Task: estimate the PBE result for the (110) fluorite SrF2 surface (10.0 Å thin film).
Answer: IP 6.0 eV
Measurements on SrF2 (Fm-3m) find an ionisation energy of 10.96 eV (printed as work function, Fermi energy plus half the gap).

Task: estimate the LDA result for a sheet of 2H-SnS2 (space group P-3m1) (4 layers).
Answer: IP 6.8 eV
As measured, SnS2 (P-3m1) has an ionisation energy of 6.44 eV (single crystal, 300 K, slight surface contamination, possible band bending, XPS).

Task: estimate the LDA result for the (10-10) ordered Sn0.5Ge0.5 surface (space group P6_3mc) (hydrogen-terminated film, 3.7 Å thick).
Answer: IP 5.0 eV

Q: What does LDA give for the (100) InAl2PAs2 surface (space group I-4m2) (6.1 Å thin film)?
A: The IP is 5.3 eV.